Relaxed structures from a DFT study of Ni on Si's site at the C core of the Frank partial of vacancy type in SiC (P63mc)

They can include metastable forms and reference structures, such as a clean host or a free molecule. Learned potentials proposed many of the starting structures, and made any amorphous part.

The defect in the dipole's cell (C360NiSi359, charge +1, net moment 1 μB), relaxed in r2SCAN:
720
Lattice="15.9459 -19.0004 0.0069 16.0182 19.0004 0.1043 0 0 12.3107" pbc="T T T"
Si 21.259 -10.863 0.05
Si 19.477 -8.423 0.045
Si 15.996 -5.933 0.047
C 21.257 -8.981 0.051
C 19.49 -6.538 0.059
Si 21.245 -5.859 0.065
C 16.049 -4.063 0.074
C 21.263 -3.995 0.081
Si 12.58 -3.36 0.057
Si 17.811 -3.437 0.087
C 17.886 -1.564 0.123
C 12.721 -1.531 0.126
Si 11.018 -0.904 0.148
Si 16.149 -0.939 0.122
Si 21.366 -0.912 0.134
C 16.122 0.926 0.15
Si 14.386 1.543 0.148
C 8.967 2.853 0.108
Si 5.353 3.035 0.063
C 14.285 3.402 0.122
C 19.487 3.421 0.133
Si 10.724 3.741 0.118
Si 21.244 3.989 0.131
Si 16.028 4.054 0.122
C 10.682 5.598 0.096
Si 7.101 5.774 0.071
C 21.271 5.849 0.094
C 16.005 5.927 0.102
Si 12.455 6.372 0.097
Si 17.768 6.571 0.099
C 7.125 7.673 0.061
C 12.469 8.249 0.082
Si 10.662 8.684 0.075
Si 15.993 9.078 0.079
C 11.013 0.888 0.19
Si 19.539 1.552 0.194
C 21.274 0.917 0.282
Si 9.198 1.01 0.269
C 8.039 -3.368 1.34
C 25.257 0.462 1.345
Si 7.993 -5.264 1.426
C 16.76 -16.743 1.514
C 13.227 -14.039 1.512
Si 15.023 -13.485 1.531
C 15.042 -11.568 1.548
C 9.73 -11.108 1.51
Si 13.286 -10.83 1.534
C 13.275 -8.939 1.542
C 7.95 -8.402 1.484
Si 11.525 -8.167 1.521
C 11.542 -6.288 1.526
C 6.181 -5.681 1.473
Si 9.857 -3.074 1.547
C 2.633 -2.909 1.466
Si 4.467 -2.282 1.457
Si 24.234 -1.103 1.532
C 4.383 -0.392 1.489
Si 0.752 0.331 1.485
Ni 6.247 0.479 1.516
Si 27.18 0.53 1.488
Si 2.634 2.903 1.532
C 18.602 -14.174 1.556
Si 20.381 -13.461 1.581
C 20.392 -11.548 1.589
Si 18.6 -10.975 1.573
C 18.6 -9.081 1.58
C 23.93 -8.74 1.598
Si 16.834 -8.452 1.569
Si 22.124 -8.295 1.594
C 16.856 -6.565 1.585
C 22.126 -6.43 1.602
Si 18.621 -5.932 1.599
Si 13.359 -5.849 1.562
Si 23.874 -5.707 1.595
C 18.66 -4.061 1.622
C 13.424 -3.999 1.595
C 23.852 -3.887 1.591
Si 15.205 -3.426 1.615
Si 20.409 -3.401 1.627
Si 25.505 -2.975 1.588
C 29.112 -2.935 1.572
C 30.871 -0.305 1.57
C 6.305 2.531 1.556
C 27.358 2.518 1.571
Si 29.177 3.026 1.594
Si 7.996 3.35 1.624
Si 23.871 3.797 1.571
C 8.031 5.247 1.615
C 23.928 5.642 1.582
C 13.365 5.833 1.639
C 18.636 5.931 1.641
Si 25.749 5.996 1.6
Si 9.772 6.107 1.629
Si 15.123 6.534 1.638
Si 20.411 6.507 1.631
C 9.799 7.986 1.616
Si 7.983 8.386 1.603
C 15.123 8.42 1.621
C 20.417 8.389 1.611
Si 23.993 8.711 1.597
Si 13.331 8.94 1.618
Si 18.657 9.078 1.615
C 13.323 10.839 1.601
C 18.647 10.979 1.601
Si 11.516 11.299 1.596
Si 22.209 11.407 1.595
Si 16.863 11.633 1.6
C 11.502 13.213 1.586
C 16.848 13.553 1.586
Si 13.223 14.087 1.581
Si 18.645 14.176 1.583
Si 14.97 16.755 1.57
C 15.296 -1.56 1.656
C 20.5 -1.542 1.666
C 10.003 -1.24 1.699
Si 13.573 -0.93 1.664
Si 18.743 -0.936 1.667
C 13.558 0.914 1.688
C 18.695 0.928 1.721
Si 11.818 1.49 1.711
Si 16.959 1.561 1.691
C 11.667 3.304 1.66
C 16.89 3.436 1.664
C 22.086 3.359 1.675
Si 13.404 3.983 1.658
Si 18.637 4.055 1.667
C 8.765 -0.221 1.871
Si 22.165 1.515 1.861
C 7.448 -0.732 2.286
Si 24.475 1.274 2.829
Si 7.229 -2.584 2.855
C 14.028 -16.691 3.028
Si 8.858 -7.877 3.021
C 8.857 -5.984 2.987
Si 5.329 -4.95 3.01
C 5.377 -2.995 2.985
C 1.683 -0.316 3.02
Si 3.524 0.316 3.004
Si 15.855 -16.091 3.05
C 15.903 -14.166 3.071
Si 17.699 -13.538 3.092
Si 12.376 -13.302 3.051
C 17.714 -11.622 3.107
C 12.384 -11.391 3.068
Si 15.94 -10.965 3.093
Si 21.26 -10.863 3.133
Si 10.638 -10.583 3.052
C 15.942 -9.072 3.102
C 21.257 -8.981 3.131
C 10.61 -8.695 3.055
Si 14.187 -8.374 3.088
Si 19.477 -8.423 3.124
Si 24.804 -8.036 3.138
C 14.213 -6.498 3.101
C 19.49 -6.539 3.137
C 24.808 -6.167 3.134
Si 15.997 -5.933 3.124
Si 21.245 -5.859 3.143
Si 10.685 -5.609 3.062
Si 26.529 -5.267 3.131
C 10.746 -3.746 3.092
Si 12.581 -3.362 3.134
Si 23 -3.313 3.128
C 26.499 -3.339 3.126
Si 28.161 -2.335 3.106
C 23.162 -1.418 3.102
C 28.052 -0.272 3.053
Si 29.945 0.356 3.101
C 3.564 2.264 3.062
Si 5.362 3.007 3.071
C 24.691 3.091 3.091
Si 26.537 3.321 3.117
C 5.352 4.945 3.124
C 26.596 5.242 3.137
Si 7.104 5.77 3.145
Si 23.07 6.323 3.131
C 7.125 7.67 3.142
C 23.075 8.196 3.135
Si 21.322 8.952 3.146
C 10.668 10.563 3.138
C 21.309 10.843 3.136
C 15.979 10.981 3.142
Si 14.179 11.552 3.137
Si 19.545 11.588 3.137
C 14.154 13.493 3.123
C 19.542 13.511 3.123
Si 15.935 14.188 3.121
C 15.906 16.118 3.111
Si 17.729 16.755 3.107
C 16.05 -4.063 3.151
C 21.263 -3.995 3.159
Si 17.811 -3.437 3.164
C 17.887 -1.565 3.199
C 12.721 -1.533 3.202
Si 11.019 -0.907 3.224
Si 16.15 -0.939 3.198
Si 21.366 -0.912 3.211
C 16.123 0.926 3.225
Si 14.389 1.543 3.221
C 8.963 2.847 3.17
C 14.286 3.402 3.199
C 19.486 3.421 3.211
Si 10.724 3.74 3.19
Si 21.243 3.989 3.209
Si 16.028 4.054 3.199
C 10.681 5.597 3.171
C 21.27 5.849 3.172
C 16.005 5.927 3.18
Si 12.455 6.371 3.175
Si 17.768 6.571 3.177
C 12.468 8.249 3.16
C 17.769 8.464 3.158
Si 10.662 8.684 3.153
Si 15.993 9.078 3.157
C 11.028 0.886 3.261
Si 9.221 1.008 3.331
Si 19.538 1.552 3.272
C 21.273 0.917 3.36
C 8.047 -3.393 4.43
Si 6.182 0.396 4.388
C 25.257 0.462 4.423
Si 7.999 -5.277 4.51
C 2.642 -2.89 4.542
Si 4.473 -2.294 4.522
C 16.766 -16.744 4.589
C 18.604 -14.181 4.632
C 13.227 -14.039 4.59
Si 15.023 -13.485 4.609
C 15.041 -11.569 4.626
C 9.73 -11.108 4.588
Si 13.286 -10.83 4.612
C 13.275 -8.94 4.62
Si 16.835 -8.453 4.647
C 7.95 -8.402 4.563
Si 11.526 -8.169 4.599
C 11.543 -6.29 4.603
Si 13.36 -5.85 4.64
C 6.182 -5.683 4.552
Si 9.859 -3.073 4.629
Si 24.233 -1.103 4.61
C 4.441 -0.332 4.553
C 30.881 -0.304 4.648
Si 0.766 0.331 4.556
Si 27.181 0.53 4.566
C 6.3 2.361 4.62
C 27.358 2.519 4.649
Si 2.639 2.898 4.595
Si 23.871 3.797 4.649
Si 14.974 16.756 4.647
Si 20.383 -13.473 4.658
C 20.394 -11.558 4.671
Si 18.601 -10.978 4.652
C 18.602 -9.084 4.658
C 23.93 -8.743 4.677
Si 22.125 -8.296 4.673
C 16.856 -6.566 4.662
C 22.127 -6.43 4.681
Si 18.621 -5.933 4.677
Si 23.874 -5.707 4.673
C 18.66 -4.061 4.699
C 13.426 -4 4.671
C 23.852 -3.887 4.669
Si 15.207 -3.427 4.692
Si 20.408 -3.401 4.705
Si 25.505 -2.974 4.667
C 29.114 -2.934 4.65
C 15.3 -1.561 4.732
C 20.5 -1.542 4.743
Si 13.579 -0.93 4.739
Si 18.743 -0.937 4.744
Si 29.178 3.026 4.672
Si 8.016 3.313 4.694
C 11.667 3.304 4.735
C 16.889 3.436 4.742
Si 13.405 3.983 4.735
Si 18.637 4.055 4.745
C 8.021 5.216 4.691
C 23.927 5.642 4.66
C 13.365 5.833 4.717
C 18.636 5.931 4.719
Si 25.749 5.996 4.677
Si 9.772 6.097 4.705
Si 15.123 6.534 4.716
Si 20.411 6.507 4.709
C 9.797 7.978 4.693
Si 7.983 8.382 4.68
C 15.123 8.42 4.7
C 20.417 8.39 4.69
Si 23.993 8.71 4.675
Si 13.331 8.94 4.696
Si 18.657 9.078 4.694
C 13.324 10.839 4.679
C 18.648 10.979 4.68
Si 11.516 11.299 4.674
Si 22.208 11.405 4.673
Si 16.864 11.635 4.677
C 11.503 13.213 4.664
C 16.852 13.559 4.663
Si 13.224 14.088 4.659
Si 18.651 14.18 4.659
C 10.009 -1.233 4.788
C 13.565 0.914 4.763
C 18.694 0.928 4.798
Si 11.829 1.491 4.782
Si 16.958 1.56 4.768
C 22.086 3.359 4.753
C 8.805 -0.197 4.931
Si 22.164 1.515 4.939
C 7.447 -0.685 5.231
Si 7.224 -2.549 5.896
Si 24.474 1.274 5.907
C 14.031 -16.691 6.106
Si 15.859 -16.091 6.127
C 15.905 -14.167 6.148
Si 12.376 -13.302 6.129
C 12.383 -11.391 6.146
Si 10.638 -10.584 6.13
C 10.611 -8.696 6.133
Si 8.86 -7.88 6.1
C 8.861 -5.989 6.066
Si 10.688 -5.61 6.138
Si 5.334 -4.946 6.087
C 5.377 -2.976 6.057
C 1.703 -0.314 6.098
C 28.056 -0.271 6.131
Si 3.523 0.334 6.101
C 3.561 2.26 6.143
Si 17.7 -13.543 6.168
C 17.714 -11.627 6.184
Si 15.94 -10.967 6.17
Si 21.262 -10.868 6.209
C 15.943 -9.074 6.18
C 21.259 -8.985 6.209
Si 14.188 -8.375 6.165
Si 19.479 -8.426 6.201
Si 24.805 -8.037 6.215
C 14.214 -6.498 6.179
C 19.491 -6.54 6.215
C 24.808 -6.167 6.211
Si 15.997 -5.934 6.202
Si 21.246 -5.86 6.221
Si 26.529 -5.267 6.209
C 16.05 -4.063 6.229
C 21.263 -3.995 6.237
C 10.752 -3.747 6.167
Si 12.586 -3.363 6.211
Si 17.812 -3.438 6.242
Si 23 -3.313 6.206
C 26.5 -3.338 6.204
Si 28.163 -2.333 6.183
C 23.161 -1.418 6.18
Si 29.951 0.357 6.178
Si 5.353 2.962 6.159
C 24.69 3.091 6.168
Si 26.537 3.321 6.194
C 5.365 4.901 6.19
C 26.596 5.242 6.215
C 10.68 5.594 6.249
Si 7.108 5.755 6.222
Si 23.07 6.324 6.209
C 7.126 7.657 6.218
C 12.468 8.248 6.238
C 23.075 8.196 6.213
C 17.769 8.464 6.236
Si 10.661 8.681 6.23
Si 21.322 8.952 6.225
Si 15.993 9.079 6.235
C 10.668 10.561 6.215
C 21.31 10.844 6.215
C 15.98 10.983 6.22
Si 14.18 11.553 6.215
Si 19.547 11.59 6.215
C 14.156 13.494 6.2
C 19.546 13.517 6.201
Si 15.938 14.191 6.2
C 15.912 16.121 6.188
Si 17.735 16.757 6.188
C 17.888 -1.565 6.277
C 12.736 -1.535 6.278
Si 11.041 -0.906 6.3
Si 16.151 -0.94 6.275
Si 21.365 -0.912 6.289
C 11.051 0.89 6.335
C 16.124 0.926 6.304
Si 14.39 1.543 6.3
Si 19.537 1.551 6.35
C 8.962 2.84 6.254
C 14.285 3.402 6.277
C 19.486 3.421 6.289
Si 10.729 3.741 6.269
Si 21.243 3.989 6.286
Si 16.028 4.054 6.277
C 21.27 5.849 6.25
C 16.005 5.927 6.258
Si 12.455 6.371 6.252
Si 17.768 6.571 6.255
C 21.273 0.917 6.438
Si 9.254 1.01 6.411
C 8.049 -3.375 7.488
C 25.257 0.462 7.5
C 7.95 -8.402 7.641
C 6.185 -5.676 7.629
Si 8.002 -5.268 7.58
C 2.646 -2.886 7.622
Si 4.477 -2.295 7.609
Si 0.775 0.333 7.639
Si 27.181 0.53 7.643
C 16.769 -16.744 7.668
C 18.606 -14.185 7.71
C 13.227 -14.039 7.667
Si 15.023 -13.486 7.686
Si 20.389 -13.492 7.734
C 15.041 -11.569 7.703
C 20.398 -11.571 7.741
C 9.729 -11.108 7.666
Si 18.604 -10.984 7.727
Si 13.286 -10.83 7.689
C 18.604 -9.088 7.735
C 13.276 -8.94 7.698
Si 16.836 -8.455 7.725
Si 22.125 -8.296 7.749
Si 11.526 -8.169 7.677
C 16.857 -6.567 7.74
C 11.545 -6.289 7.681
Si 13.361 -5.85 7.718
C 23.852 -3.887 7.746
Si 9.865 -3.07 7.699
Si 25.505 -2.974 7.744
C 29.117 -2.933 7.727
Si 24.233 -1.103 7.688
C 4.443 -0.325 7.654
C 30.888 -0.303 7.724
Si 6.16 0.412 7.712
C 6.301 2.341 7.718
C 27.359 2.519 7.726
Si 2.639 2.899 7.685
Si 29.178 3.026 7.748
Si 23.871 3.797 7.726
C 23.927 5.642 7.738
C 11.504 13.213 7.741
C 16.855 13.562 7.741
Si 13.225 14.089 7.736
Si 18.653 14.182 7.738
Si 14.977 16.757 7.726
C 23.93 -8.745 7.753
C 22.127 -6.431 7.758
Si 18.622 -5.933 7.755
Si 23.875 -5.706 7.75
C 18.66 -4.062 7.777
C 13.427 -4 7.75
Si 15.208 -3.427 7.771
Si 20.408 -3.401 7.782
C 15.303 -1.561 7.811
C 20.499 -1.542 7.821
Si 13.583 -0.931 7.819
Si 18.742 -0.937 7.823
C 13.568 0.913 7.844
Si 16.957 1.56 7.847
Si 8.024 3.311 7.786
C 11.665 3.305 7.816
C 16.889 3.436 7.82
C 22.086 3.359 7.83
Si 13.404 3.983 7.814
Si 18.637 4.055 7.823
C 8.019 5.21 7.771
C 13.365 5.833 7.795
C 18.636 5.931 7.797
Si 25.749 5.996 7.755
Si 9.773 6.095 7.785
Si 15.123 6.534 7.794
Si 20.411 6.507 7.787
C 9.797 7.976 7.771
Si 7.983 8.379 7.757
C 15.123 8.42 7.777
C 20.417 8.39 7.768
Si 23.993 8.71 7.753
Si 13.331 8.94 7.773
Si 18.657 9.08 7.771
C 13.324 10.839 7.757
C 18.649 10.981 7.757
Si 11.516 11.298 7.752
Si 22.21 11.408 7.75
Si 16.865 11.637 7.755
C 10.03 -1.231 7.852
C 18.694 0.927 7.877
Si 11.832 1.492 7.867
C 8.833 -0.198 7.969
Si 22.164 1.515 8.016
C 7.489 -0.696 8.265
Si 7.233 -2.549 8.967
Si 24.475 1.274 8.984
C 8.86 -5.984 9.141
C 5.383 -2.967 9.138
C 14.031 -16.691 9.182
Si 15.858 -16.091 9.206
C 15.904 -14.167 9.225
Si 17.699 -13.542 9.247
Si 12.376 -13.302 9.206
C 12.383 -11.391 9.224
Si 15.94 -10.966 9.247
Si 10.638 -10.583 9.207
C 10.61 -8.695 9.21
Si 14.187 -8.375 9.243
Si 8.859 -7.877 9.177
Si 10.688 -5.608 9.215
Si 5.336 -4.941 9.167
C 10.75 -3.745 9.243
C 1.706 -0.312 9.184
C 28.055 -0.271 9.206
Si 3.529 0.342 9.228
C 3.562 2.264 9.232
C 24.691 3.091 9.246
C 17.714 -11.626 9.26
Si 21.262 -10.866 9.282
C 15.943 -9.073 9.257
C 21.259 -8.984 9.283
Si 19.479 -8.425 9.278
Si 24.804 -8.037 9.292
C 14.213 -6.498 9.258
C 19.491 -6.54 9.292
C 24.808 -6.167 9.288
Si 15.997 -5.933 9.28
Si 21.246 -5.86 9.298
Si 26.529 -5.267 9.286
C 16.05 -4.063 9.307
C 21.263 -3.995 9.314
Si 12.585 -3.362 9.289
Si 17.811 -3.437 9.32
Si 23 -3.313 9.283
C 26.5 -3.338 9.28
Si 28.162 -2.334 9.26
C 23.161 -1.417 9.257
Si 29.949 0.357 9.253
C 8.954 2.838 9.342
Si 5.355 2.96 9.283
Si 26.537 3.321 9.272
C 5.365 4.901 9.271
C 26.596 5.242 9.293
C 10.678 5.593 9.329
Si 7.108 5.756 9.304
C 21.27 5.849 9.328
C 16.005 5.927 9.335
Si 23.07 6.324 9.287
Si 12.455 6.371 9.331
Si 17.768 6.571 9.332
C 7.125 7.659 9.295
C 12.468 8.248 9.315
C 23.075 8.197 9.291
C 17.768 8.465 9.313
Si 10.661 8.681 9.308
Si 21.322 8.953 9.302
Si 15.993 9.079 9.313
C 10.668 10.561 9.292
C 21.31 10.845 9.291
C 15.98 10.983 9.297
Si 14.18 11.553 9.292
Si 19.548 11.592 9.293
C 14.157 13.495 9.278
C 19.548 13.52 9.279
Si 15.939 14.192 9.279
C 15.913 16.122 9.267
Si 17.737 16.759 9.273
C 17.887 -1.565 9.356
C 12.735 -1.534 9.356
Si 11.039 -0.905 9.379
Si 16.15 -0.939 9.355
Si 21.365 -0.912 9.367
C 11.039 0.891 9.414
C 16.122 0.926 9.384
Si 14.387 1.543 9.382
Si 19.538 1.551 9.428
C 14.285 3.402 9.356
C 19.486 3.421 9.366
Si 10.725 3.739 9.352
Si 21.243 3.989 9.364
Si 16.027 4.054 9.355
C 21.273 0.917 9.515
Si 9.235 1.001 9.491
C 8.048 -3.375 10.565
C 25.258 0.462 10.577
C 16.764 -16.743 10.746
C 13.227 -14.039 10.744
C 9.73 -11.108 10.743
C 7.951 -8.401 10.718
C 6.184 -5.678 10.706
Si 8 -5.267 10.657
C 2.647 -2.885 10.702
Si 4.48 -2.277 10.702
Si 0.759 0.332 10.718
Si 27.181 0.53 10.72
C 18.602 -14.177 10.786
Si 15.023 -13.485 10.764
Si 20.38 -13.467 10.808
C 15.041 -11.569 10.781
C 20.393 -11.553 10.811
Si 18.6 -10.977 10.802
Si 13.286 -10.83 10.767
C 18.601 -9.083 10.812
C 13.275 -8.94 10.775
C 23.93 -8.742 10.83
Si 16.834 -8.452 10.802
Si 22.124 -8.295 10.827
Si 11.526 -8.168 10.754
C 16.856 -6.565 10.818
C 22.127 -6.43 10.835
C 11.543 -6.288 10.759
Si 18.621 -5.933 10.832
Si 13.36 -5.849 10.796
Si 23.874 -5.707 10.827
C 13.425 -3.999 10.829
C 23.852 -3.887 10.823
Si 15.206 -3.426 10.849
Si 9.863 -3.069 10.776
Si 25.505 -2.974 10.821
C 29.114 -2.934 10.804
Si 24.234 -1.103 10.765
C 4.434 -0.315 10.774
C 30.877 -0.304 10.799
C 6.292 2.387 10.837
C 27.358 2.519 10.804
Si 2.636 2.902 10.775
Si 29.178 3.026 10.826
Si 23.871 3.797 10.804
C 23.928 5.642 10.815
Si 25.749 5.996 10.833
C 9.797 7.979 10.849
Si 7.983 8.383 10.835
C 20.417 8.39 10.845
Si 23.993 8.711 10.831
Si 18.657 9.079 10.848
C 13.324 10.839 10.833
C 18.649 10.981 10.834
Si 11.516 11.299 10.829
Si 22.21 11.408 10.828
Si 16.865 11.637 10.833
C 11.503 13.213 10.818
C 16.854 13.562 10.819
Si 13.224 14.088 10.814
Si 18.654 14.185 10.818
Si 14.973 16.756 10.803
C 18.66 -4.061 10.855
Si 20.408 -3.401 10.86
C 15.299 -1.56 10.891
C 20.5 -1.542 10.899
C 10.021 -1.231 10.927
Si 13.576 -0.931 10.9
Si 18.743 -0.936 10.901
C 13.557 0.914 10.925
Si 16.958 1.56 10.925
Si 8.012 3.319 10.88
C 11.665 3.304 10.896
C 16.889 3.436 10.897
C 22.086 3.359 10.908
Si 13.404 3.983 10.892
Si 18.637 4.055 10.9
C 8.019 5.22 10.852
C 13.365 5.833 10.872
C 18.636 5.931 10.874
Si 9.771 6.098 10.865
Si 15.122 6.534 10.871
Si 20.411 6.507 10.864
C 15.123 8.42 10.854
Si 13.331 8.94 10.851
C 8.81 -0.202 11.045
C 18.694 0.928 10.955
Si 11.817 1.49 10.95
Si 22.165 1.515 11.094
Si 6.077 0.5 11.313
C 7.472 -0.711 11.354
Si 7.225 -2.553 12.046
Si 24.475 1.274 12.062
C 8.857 -5.981 12.22
Si 5.333 -4.943 12.243
C 5.381 -2.985 12.215
C 14.028 -16.691 12.26
Si 15.856 -16.09 12.285
C 15.904 -14.165 12.303
Si 17.699 -13.538 12.325
Si 12.376 -13.302 12.284
C 17.715 -11.622 12.338
C 12.384 -11.39 12.301
Si 15.94 -10.965 12.325
Si 10.638 -10.583 12.285
C 15.942 -9.072 12.335
C 10.61 -8.694 12.288
Si 14.187 -8.374 12.321
Si 8.858 -7.875 12.255
C 14.213 -6.497 12.335
Si 10.685 -5.608 12.293
C 10.746 -3.745 12.322
Si 28.161 -2.335 12.338
C 23.162 -1.418 12.335
C 1.664 -0.316 12.258
C 28.053 -0.272 12.284
Si 3.487 0.317 12.317
Si 29.945 0.356 12.332
C 3.555 2.272 12.312
C 24.691 3.091 12.323
Si 26.537 3.321 12.35
C 5.343 4.963 12.339
C 15.905 16.117 12.344
Si 24.804 -8.036 12.37
C 24.807 -6.167 12.366
Si 26.529 -5.267 12.364
Si 23 -3.313 12.361
C 26.499 -3.339 12.358
C 26.596 5.242 12.37
Si 23.07 6.324 12.364
C 23.075 8.197 12.368
C 17.768 8.464 12.39
Si 21.322 8.952 12.379
C 10.668 10.563 12.369
C 21.31 10.844 12.369
C 15.979 10.981 12.373
Si 14.179 11.552 12.37
Si 19.547 11.59 12.37
C 14.154 13.493 12.355
C 19.545 13.514 12.357
Si 15.935 14.188 12.356
Si 17.727 16.756 12.352
